{"compound": "Mg8Ir2In", "space_group": "C2/m, #12", "method": "r2SCAN meta-GGA", "partial DOS of Ir 5d states at E_F per eV and Ir atom": 0.29, "partial DOS of In 5s states at E_F per eV and In atom": 0.041, "partial DOS of In 5p states at E_F per eV and In atom": 0.79}
{"compound": "La2Pt4P3", "space_group": "I-4m2, #119", "method": "r2SCAN meta-GGA", "partial DOS of La 5d states at E_F per eV and La atom": 0.46, "partial DOS of La 4f states at E_F per eV and La atom": 0.067, "partial DOS of Pt 5d states at E_F per eV and Pt atom": 0.13, "partial DOS of P 3p states at E_F per eV and P atom": 0.14}
{"compound": "BaCaAuZn", "space_group": "Amm2", "method": "r2SCAN meta-GGA", "partial DOS of Ba 5d states at E_F per eV and Ba atom": 1.09, "partial DOS of Ca 3d states at E_F per eV and Ca atom": 0.45, "partial DOS of Au 5d states at E_F per eV and Au atom": 0.050, "partial DOS of Zn 3d states at E_F per eV and Zn atom": 0.006}
{"compound": "CaHgSi", "space_group": "Cmcm, #63", "method": "r2SCAN meta-GGA", "partial DOS of Ca 3d states at E_F per eV and Ca atom": 0.36, "partial DOS of Hg 5d states at E_F per eV and Hg atom": 0.010, "partial DOS of Si 3p states at E_F per eV and Si atom": 0.24}